DFT results

We ran RPBE on a Si dangling bond (backed by two C and one N) near the interface of nitrided SiO2 on 4H-SiC(11-20) (0.6 Å into the 4H-SiC from interface 2, total charge 0, reaction: Si-H → bare Si + H on a nearby anion) (remark: one path at one site in one model; the same calculation in HSE06 missed its lab check) and found that its forward activation energy is 3.05 eV, its activation energy for the reverse reaction, Ea,r is 1.40 eV and its energy change of the reaction (products minus reactants) is 1.65 eV.
When an O vacancy near the interface of monoclinic HfO2(001) on amorphous SiO2 (3.4 Å into the monoclinic HfO2 from interface 1, at a site bonded to 3 Hf, Fermi level at the VBM of monoclinic HfO2, against O2 molecules) is calculated with r2SCAN meta-GGA (remark: one site in one model; not checked against measurements), the ΔHf (q = 0) is 6.74 eV, the ΔHf (q = -1) is 11.37 eV and the ΔHf (q = -2) is 15.76 eV.
We ran binary-encounter-Bethe (BEB) theory on Hartree-Fock orbitals with an ωB97M-V threshold on gaseous nBuNH2 (name: butylamine) and found that its total electron-impact ionization cross section at the peak is 13.2 Å².
When an O atom (bonded to 1 Ga and 3 Zn; 3.88 Å from the defect) at an O vacancy holding one H (charge +1; as H on metal; the missing O was bonded to 1 In, 1 Ga and 2 Zn; nearest metals Ga at 1.9 Å, Zn at 2.0 Å, In at 2.1 Å, Zn at 2.6 Å and Ga at 3.5 Å) in amorphous InGaZnO4 quenched at 270 K/ps is calculated with LAK on r2SCAN geometries (remark: such values missed their lab check; a learned potential made the glass; the sign means little, as η is near 1), the C_Q(¹⁷O) is 2.68 MHz.
When W6 cluster adsorbed on clean alpha-Al2O3(0001) (without surface reaction) is calculated with rev-vdW-DF2 (remark: the same calculation in r2SCAN+rVV10 missed its lab check; the flat form isn't level), the energy of the heaped or upright form less the flat-lying form is -0.45 eV.
We ran DD-RSH-CAM on a Zn-for-Te substitution (Zn_{Te}) in alpha-TeO2 (#92) (remark: a further charge may be stable) and found that its most positive thermodynamically stable charge state is 0.00 e and its lower end of the stable charge-state range is -2 e.
When dissociative electron ionisation of an isolated SnFI3 molecule giving neutral SnFI2, I⁺ and 2 outgoing electrons is calculated with ωB97M-V//ωB97X-D3(BJ) (remark: not checked against measurements), the thermochemical onset at 0 K is 12.57 eV.
When an O atom (bonded to 3 Ga at 1.88 to 1.99 Å) in non-crystalline Ga2O3 (quenched sample no. 3, free of defects) is calculated with HSE06 on r2SCAN geometries (remark: such values missed their lab check; a learned potential made the glass), the C_Q(¹⁷O) is 6.56 MHz.
We ran harmonic transition-state theory on r2SCAN+rVV10//rev-vdW-DF2 on the reaction SiH2F2* → SiH2F* + F* on Ni-terminated δ-Ni2Si(100) (axes b < a < c) (remark: the same calculation in rev-vdW-DF2 missed its lab check on barriers; it probably has a faster way to split) and found that its log10 k_fwd (s⁻¹) at 200 °C is 1.8, its log10 k_fwd (s⁻¹) at 300 °C is 3.7, its log10 k_fwd (s⁻¹) at 400 °C is 5.0, its lg(k_rev/s⁻¹) at 300 °C, site-normalised, unit coverages is 7.2 and its log10 of the reactive sticking coefficient at 300 °C is 0.0.
When the reaction IrCp(CO)2* + O* → Ir(cyclo[CCHCHCHCH])(CO)2* + OH* on Ir(211) is calculated with rev-vdW-DF2, the C-H bond length in the transition state (breaking bond) is 1.59 Å, the forming H-O bond distance at the TS is 1.11 Å, the rigid-slab imaginary frequency at the first-order saddle point, given as a positive number is 853 cm⁻¹, the net atomic Bader charges summed over the adsorbate in the transition state is -0.88 e and the zero-point vibrational energy correction to the forward reaction barrier is -0.17 eV.
We ran LAK on r2SCAN geometries on an O atom (bonded to 1 In and 3 Zn at 1.97 to 2.16 Å) in indium zinc oxide (amorphous, 1 In per 3 Zn) (quenched sample no. 1, free of defects) (remark: such values missed their lab check; a learned potential made the glass) and found that its C_Q(¹⁷O) is 1.32 MHz.
We ran HSE06 hybrid DFT on polar o-HfO2 co-doped on the cation sublattice with Ba (3.12%) and Nb (6.25%) (unstressed, one Hf29Nb2BaO64 special quasi-random structure, single-domain, long axis labelled 1, positive 3 along the polarization relative to the fluorite parent phase) (remark: not checked against measurements) and found that its elastic stiffness C11 is 328 GPa, its elastic stiffness C22 is 393 GPa, its elastic stiffness C33 is 379 GPa, its elastic stiffness C23 is 128 GPa, its elastic stiffness C13 is 91 GPa and its elastic stiffness C12 is 128 GPa.
When the third intermediate in the aqueous cleavage of the Ge-O bond of Ge(OH)F2-OGe(OH)3 (a cluster model of GeO2) by H2O2 (keeping its O-O bond) (3 further explicit waters, etchant at 1 mol/L, associative path; at this point: adduct) is calculated with B3LYP-D4/C-PCM, the r(Ge–O_leaving) is 1.853 Å.
When copper interstitial in amorphous W64B20N16 (largest-void insertion with ionic relaxation, mean of the per-site values) is calculated with PBEsol on r2SCAN geometries (remark: the same calculation in r2SCAN missed its lab check; a learned potential made the glass; single hops understate the barrier to diffusion), the min Em (single hop) is 1.69 eV and the solution energy at the easiest hop's saddle against bulk Cu is 2.49 eV.
When EtSH adsorbed on Si(111), with one Cl on each top Si atom (adsorbed without dissociation, 0.87/nm²) is calculated with HSE06-D3//r2SCAN+rVV10 (remark: not checked against measurements), the E_ads (negative for stable adsorption) is -0.29 eV.
We ran DFT-LDA on a bilayer of α-In2Se3 (fourfold side down) midway between AbBcA BaAcB and AbBcA CbBaC stacking (stacking listed bottom to top, anions in uppercase) (remark: not checked against measurements; rough, as the gap is nearly or fully closed; a layer's own planes slip at some shifts, so it may keep its form only by symmetry) and found that its energy relative to AbBcA BaAcB stacking is 22.45 meV per unit cell, its vertical distance between the nearest atomic planes of adjacent layers is 2.994 Å and its potential step (top vacuum minus bottom vacuum) is -2057.5 mV.
We ran r2SCAN+rVV10 on the reaction O-H* + Sb(OEt)3 → O-Sb(OEt)2* + EtOH (first ligand exchange) on hydroxylated α-cristobalite SiO2(101) with 4.9 single silanols per nm² (surface cell area 1.63 nm²) and found that its Sb-O internuclear distance across the new bond in the optimized product structure is 1.94 Å.
When CH3C(C)C(CH2)CH3 adsorbed on Ru/Si-terminated CsCl-type RuSi(110) is calculated with rev-vdW-DF2, the adsorbate net charge from Bader charge analysis is -1.55 e, the work-function difference between the surface with and without the adsorbate, one adsorbate per 0.97 nm² is -0.93 eV and the highest adsorbate normal-mode frequency (harmonic approximation) is 3029 cm⁻¹.
We ran optB88-vdW//r2SCAN+rVV10 on the reaction Hf(OiPr)4 → C12H27HfO4* + H* (by C-H scission; Hf(OiPr)4 = tetraisopropoxohafnium) at a full inhibitor layer of (dimethylamino)trimethylsilane (bound by SiMe3(NMe2) → SiC5H14N* + ½ H2; 1.9 per nm²), less one molecule per cell, on clean Ru(0001) (1.57 nm² surface unit cell) (remark: not checked against measurements) and found that its saddle-point energy relative to the isolated reactants is -1.11 eV, its barrier height measured from the adsorbed state is 0.85 eV, its TS energy on the inhibited surface relative to that on the uninhibited surface, each at its best site is 1.02 eV and its reaction energy from the separated reactants to the adsorbed products is -1.86 eV.
When the gas-phase dissociation TaHF2 → TaHF + F is calculated with PBE0-D3(BJ)//ωB97X-D3(BJ) (remark: not checked against measurements; a ground state's spin is unsure), the BDE at 0 K is 6.79 eV.
We ran ωB97X-D3(BJ) on gaseous OsH2 (name: osmium dihydride) and found that its zero point energy (ZPE) is 0.321 eV.
When a Mg-for-W substitution (Mg_{W}) in WO3 (#14) is calculated with DD-RSH-CAM (remark: the carriers may be the host's own; a charge may not be stable), the (2+/1+) double donor level above the valence band is 0.38 eV and the (2+/1+) double donor level below the conduction band is 3.49 eV.
We ran transition-state theory on RPBE//r2SCAN+rVV10 on the reaction SiHCl3(g) → SiHCl2* + Cl* (dissociative adsorption; the two halves go to facing atoms of two dimer rows) at whichever two nearby dimer atoms give the lowest path (bare Si and bare Si) on clean Ge(001)-2×1 terminated by a monolayer of Si (surface cell area 2.56 nm²) (remark: r2SCAN+rVV10 missed its lab check on barriers; a barrierless path may exist) and found that its decadic logarithm of the rate per available site in 1/s, from the gas phase over the barrier, at 1 Torr and 300 °C is -6.1, its decadic logarithm of the rate per available site in 1/s, from the gas phase over the barrier, at 1 Torr and 400 °C is -5.0 and its decadic logarithm of the rate per available site in 1/s, from the gas phase over the barrier, at 1 Torr and 500 °C is -4.2.
When the gas-phase ion-pair dissociation e⁻ + H2O → OH⁻ + H⁺ + e⁻ is calculated with PBE0-D3(BJ)//ωB97X-D3(BJ) (remark: not checked against measurements), the thermochemical onset at 0 K is 16.93 eV.
When acac ligand loss from Al(C2H5)(acac)* to give Al(C2H5)* and acac* on Al3Sc(111) with Al/Sc termination (acac: acetylacetonate) is calculated with harmonic transition-state theory on r2SCAN+rVV10//rev-vdW-DF2 (remark: the same calculation in rev-vdW-DF2 missed its lab check on barriers; the saddle has no imaginary mode on a rigid slab), the log10 k_fwd (s⁻¹) at 200 °C is 7.5, the log10 k_fwd (s⁻¹) at 300 °C is 8.5, the log10 k_fwd (s⁻¹) at 400 °C is 9.2 and the lg(k_rev/s⁻¹) at 300 °C, site-normalised, unit coverages is 7.9.
When the gas-phase reaction HfCl4 + Si(OH)(CH3)(OSiH3)2 → Hf(OSi(CH3)(OSiH3)2)Cl3 + HCl (second reactant: a molecular model of a silanol beside a methyl; surface modeled: a low-k organosilicate) is calculated with r2SCAN-D4//ωB97X-D3(BJ) (remark: not checked against measurements; the saddle lies below the separated products; another of the model's groups binds in the highest saddle, which may lie too low), the enthalpy of activation at 298 K (singlet pathway, from separated reactants) is -30.8 kJ/mol.
We ran RPBE//PBE0-D3(BJ) on the gas-phase reaction cyclo[CH2CHCHCH2CHCHCHCH] → cyclo[CHCHCHCHCHCHCHCH] + H2 (remark: not checked against measurements) and found that its 298 K enthalpy of reaction is 69.3 kJ/mol.
We ran ωB97X-D3(BJ) on gaseous TeH⁻ (singlet, anion of: tellurium monohydride) and found that its zero point energy (ZPE) is 0.131 eV and its harmonic vibrational frequency is 2118 cm⁻¹.
When an m-ZrO2 (-111) slab in vacuum (P21/c, 6 cation layers) (without adsorbed species) is calculated with one-shot HSE06 on r2SCAN+rVV10 orbitals and geometries (remark: not checked against measurements; the k-mesh can miss a band edge), the EA (bulk band edge, mean of both faces) is 2.58 eV.
When gaseous AlBr⁺ (doublet, cation of: aluminium monobromide) is calculated with ωB97X-D3(BJ), the d(Al–Br) is 2.171 Å.
We ran r2SCAN meta-GGA on an O atom (bonded to 3 In and 1 Zn; 4.00 Å from the defect) at interstitial H (charge +1; as a hydroxyl; nearest metals In at 2.6 Å, In at 2.7 Å, In at 2.7 Å, Zn at 2.8 Å and Ga at 3.2 Å) in amorphous In-Ga-Zn oxide (In:Ga:Zn = 2:1:1) (remark: such values missed their lab check; a learned potential made the glass) and found that its C_Q(¹⁷O) is -3.52 MHz and its quadrupole asymmetry parameter η is 0.51.
We ran harmonic transition-state theory on RPBE//rev-vdW-DF2 on the dissociation of adsorbed CH2NH into adsorbed CH2 and NH on the Si-terminated NbSi2(10-12) surface (remark: the surface itself rearranges) and found that its log10 k_fwd (s⁻¹) at 200 °C is 3.0, its log10 k_fwd (s⁻¹) at 300 °C is 4.8, its log10 k_fwd (s⁻¹) at 400 °C is 6.1, its lg(k_rev/s⁻¹) at 300 °C, site-normalised, unit coverages is -4.2 and its log10 of the reactive sticking coefficient at 300 °C is -3.8.